First-principles data

Within rVV10, GeInSb3S7 [P3m1] is found to have an effective mass of electrons of 0.23 m_e.

hexagonal ordered ScGa0.5Al0.5O3 [P-6m2, #187] (ε_biax = -3% in the (0001) plane, all other strains zero) was studied in DFT (r2SCAN), where its effective mass of electrons equals 0.64 m_e.

Within DFT (LDA), rhombohedral ScSbSe2Te [R3m, #160] (+1.5% [1-100] uniaxial strain) (remark: doubtful) is found to have an effective mass of electrons of 0.50 m_e.

cubic Ti5SiN8 [F-43m, #216] (+2% (001) biaxial strain) was studied in DFT-PBEsol (remark: doubtful: the gap is so narrow that the bands may be inverted), where its effective mass of electrons equals 0.24 m_e.

Within DFT (r2SCAN), rhombohedral Sc2YAl2N5 [R-3m, #166] is found to have an effective mass of electrons of 0.33 m_e.

monoclinic Cs2HgCl4 [P2_1, #4] (ε_biax = +1.6% in the (010) plane, all other strains zero) was studied in GLLB-SC, where its effective mass of electrons equals 0.99 m_e.

Within DFT-PBE, orthorhombic K2Au4CdS4 [Ibam, #72] (+1.5% (010) biaxial strain) (remark: doubtful) is found to have an effective mass of electrons of 0.50 m_e.

trigonal InAl5Sb6 [P31m, #157] (+1.2% (10-10) biaxial strain) was studied in DFT-PBE, where its effective mass of electrons equals 0.06 m_e.

Within DFT-PBEsol, cubic BaCl2 [Fm-3m] (+1.5% uniaxial strain along [001]) (remark: doubtful) is found to have an effective mass of electrons of 0.41 m_e.

hexagonal SrHfO3 [P6_3/mmc, #194] (in the unit cell of SrTiO3) was studied in DFT-PBEsol, where its effective mass of electrons equals 0.48 m_e.

Within SCAN, monoclinic ordered ZnGeAs0.5P1.5 [C2, #5] (under 6 GPa pressure) is found to have an effective mass of electrons of 0.36 m_e.

Sn2Si3C5 [R3m] was studied in DFT-PBEsol, where its effective mass of electrons equals 0.33 m_e.

cubic ordered Ba0.5Sr0.5TiO3 [Fm-3m, #225] (-0.75% [111] uniaxial strain) was studied in DFT-PBEsol, where its effective mass of electrons equals 0.56 m_e.

Within DFT (LDA), monoclinic ordered Sn0.5Si0.5O2 [P2, #3] (under 3 GPa pressure) is found to have an effective mass of electrons of 0.36 m_e.

Within PBE+D3(BJ), orthorhombic ordered WS1.5Te0.5 [Imm2, #44] ([100] axis strained by +1%, remaining dimensions unchanged) is found to have an effective mass of electrons of 0.43 m_e.

orthorhombic Pb3ZrSn2O9 [Pmm2, #25] (+1% (001) biaxial strain) was studied in DFT-PBEsol, where its effective mass of electrons equals 0.38 m_e.

Within DFT-PBE, trigonal Mg3PSb [P3m1, #156] is found to have an effective mass of electrons of 0.25 m_e.

monoclinic AlTaO4 [C2/m, #12] was studied in DFT-PBEsol, where its effective mass of electrons equals 1.20 m_e.

tetragonal PbSnTi2O6 [P4/mmm, #123] (in the unit cell of PbSnZr2O6) was studied in DFT-PBE (remark: doubtful), where its effective mass of electrons equals 0.76 m_e.

tetragonal ordered CdS0.4Se0.4Te0.2 [I-4m2, #119] was studied in DFT (r2SCAN), where its effective mass of electrons equals 0.11 m_e.

Within DFT-PBEsol, tetragonal ordered BaHf0.5Zr0.5O3 [P4/mmm, #123] is found to have an effective mass of electrons of 0.48 m_e.

BaCaHf2O6 [P4/mmm] was studied in DFT (LDA), where its effective mass of electrons equals 0.45 m_e.

Within TPSS, cubic K2SnCl6 is found to have an effective mass of electrons of 0.59 m_e.

Within PBE+D4, trigonal ordered In0.25Ga0.75Se [P3m1, #156] is found to have an effective mass of electrons of 0.09 m_e.

B-Ta2O5 [C2/c] was studied in DFT-PBEsol, where its effective mass of electrons equals 1.80 m_e.

orthorhombic BaCaPI [Pmm2, #25] was studied in PBEsol+D3(BJ), where its effective mass of electrons equals 0.35 m_e.

orthorhombic SrF2 was studied in DFT-PBE, where its effective mass of electrons equals 0.48 m_e.

trigonal Al3PAs2 [P3m1, #156] (under +4.5% shear between [11-20] and [0001]) was studied in GLLB-SC, where its effective mass of electrons equals 0.35 m_e.

Within DFT-PBEsol, geikielite (MgTiO3) [R-3, #148] (-1% [11-20] uniaxial strain) (remark: doubtful: the k-points may have missed a band edge, or a crossing of bands) is found to have an effective mass of electrons of 3.53 m_e.

Within WC, cotunnite-type SrH2 [Pnma, #62] (-1.2% (001) biaxial strain) is found to have an effective mass of electrons of 0.56 m_e.

tetragonal ordered BaZr0.5Ti0.5O3 [P4/mmm, #123] was studied in DFT (r2SCAN), where its effective mass of electrons equals 0.68 m_e.

Within DFT-PBEsol, tetragonal KLaTi2O6 [P4/mmm, #123] (under +2.4% shear between [100] and [001]) is found to have an effective mass of electrons of 0.60 m_e.